Computed values

[CCSD(T)//ωB97X-D3(BJ)] gas-phase dissociative electron attachment e⁻ + HNMe2 → CH2NHMe⁻ + H, parent molecule: dimethylamine (remark: not checked against measurements): thermochemical threshold at 0 K = 4.33 eV